[rev-vdW-DF2//r2SCAN+rVV10] bare Ru(0001), reaction NiCp2 → C10H9Ni* + H* (by C-H scission; NiCp2 = bis(cyclopentadienyl)nickel), 1.01 nm² cell (remark: not checked against measurements): energy change from isolated reactants to adsorbed products, surface annealed = -4.29 eV
[rev-vdW-DF2] surface reaction CH3CH* + O* ⟶ CH2CH* + OH* on the Mo(321) slab (remark: not checked against measurements): reaction energy for separately adsorbed reactants and products = -0.06 eV